First-principles data

Li_Sr in scheelite-type strontium molybdate(VI) (growth conditions most conducive to defect formation) was studied in r2SCAN with HSE06 band edges, where its defect formation energy of the +1 charge state for EF at the valence band edge equals 1.60 eV, its defect formation energy of the 0 charge state for EF at the valence band edge equals 2.46 eV and its defect formation energy of the -1 charge state for EF at the valence band edge equals 3.55 eV.
N migration by the interstitial mechanism in ZnSe (zinc-blende, charge 0, unpaired electrons: 1) was studied in RPA+ on HSE06's orbitals (remark: this method missed its lab check), where its migration energy for three-dimensional diffusion equals 1.28 eV.
Co_Mg in orthorhombic MgTa2O6 (magnesium ditantalate) [#60] was studied in r2SCAN with HSE06 band edges (remark: further charges may be stable), where its transition level ε(−1/0) measured from the VBM equals 4.89 eV and its transition level ε(−1/0) measured down from the CBM equals 0.87 eV.
Within r²SCAN, Heusler Co2TiGe(110) (top layer Co2TiGe, then Co2TiGe) is found to have an outward relaxation of surface Co atoms relative to the slab center of -0.12 angstrom, an outward relaxation of surface Ti atoms relative to the slab center of 0.02 angstrom and an outward relaxation of surface Ge atoms relative to the slab center of 0.06 angstrom.
The (V_Hf + S_O) complex in monoclinic hafnium(IV) oxide [#14] was studied in r²SCAN (remark: the host may rearrange around S_O–v_Hf(+4); S_O–v_Hf can rearrange into a lower defect; the host may rearrange around v_Hf(0)), where its complex binding energy (positive if bound) for S_O^+4 + V_Hf^0 -> (S_O-V_Hf)^+4 equals 8.71 eV.
Neutral V_Te in orthorhombic SnTe (stannous telluride) [#62] (Te-rich regime) was studied in r2SCAN+rVV10, where its energy of formation equals 2.01 eV.
Within DD-RSH-CAM, Se vacancy in In2GeSe [I-42d] is found to have a transition level ε(0/+2) measured from the VBM of 0.39 eV and a transition level ε(0/+2) measured down from the CBM of 0.15 eV.
tetragonal NbV3O10(001) [#115] (top layer 2 O, then 3 O, from the bulk band edges) was studied in r2SCAN+rVV10, where its electron affinity equals 6.19 eV.
Within r2SCAN with HSE06 band edges, Se vacancy in LaBiCu2O2Se2 [P4mm] (site 1a at 0 0 0.48, in the growth that favours it most) (remark: further charges may be stable) is found to have a defect formation energy of the +2 charge state for EF at the valence band edge of 0.65 eV and a defect formation energy of the 0 charge state for EF at the valence band edge of 1.98 eV.
Al_Mg in orthorhombic MgCdTe2 [#26] (growth conditions most conducive to defect formation) was studied in r2SCAN+rVV10 with HSE06 band edges (remark: further charges may be stable), where its defect formation energy of the +1 charge state for EF at the valence band edge equals -1.18 eV and its defect formation energy of the -1 charge state for EF at the valence band edge equals 3.47 eV.
The (010) surface of Sr2GaAsSe5 [Cmc21] (ending in half a plane of Se over Se, from the bulk band edges) was studied in HSE, where its ionization energy equals 5.97 eV.
Within r2SCAN with HSE06 band edges, O on As's site in chalcopyrite GaAlAs2 [I-42d] (in the growth that favours it most) is found to have a formation energy ΔEf with the Fermi level at the center of the bandgap of 2.93 eV.
Within r2SCAN+rVV10, monoclinic Cd2Ge2As3P(11-1) [#5] (top layer As, then Ge, from the bulk band edges) is found to have an ionization energy of 5.10 eV.
Within r²SCAN, shandite Co3InSnS2(01-15) (top layer a half-occupied layer of CoSn, then S, from the bulk band edges) is found to have an electron affinity of 4.49 eV.
Within r2SCAN with HSE06 band edges, Si_O in ferroelectric orthorhombic zirconium(IV) oxide (4a position (0.13, 0.43, 0.36), optimal growth conditions for forming this defect) (remark: further charges may be stable) is found to have a defect formation energy of the +4 charge state for EF at the valence band edge of -8.97 eV, a defect formation energy of the +3 charge state for EF at the valence band edge of -5.32 eV, a defect formation energy of the +2 charge state for EF at the valence band edge of -2.16 eV, a defect formation energy of the +1 charge state for EF at the valence band edge of 1.68 eV, a defect formation energy of the 0 charge state for EF at the valence band edge of 5.55 eV and a defect formation energy of the -1 charge state for EF at the valence band edge of 10.22 eV.
Within r2SCAN with HSE06 band edges, Ga_Se in chalcopyrite silver selenogallate (remark: further charges may be stable) is found to have a transition level ε(+1/+3) measured from the VBM of 0.03 eV, a transition level ε(+1/+3) measured down from the CBM of 1.37 eV, a transition level ε(0/+1) measured from the VBM of 0.81 eV, a transition level ε(0/+1) measured down from the CBM of 0.59 eV, a transition level ε(−1/0) measured from the VBM of 1.12 eV and a transition level ε(−1/0) measured down from the CBM of 0.27 eV.